Simulation summary

r2SCAN gives BaSr3Cl4I4 [I4mm] a volume of 36.9 Å³ per atom.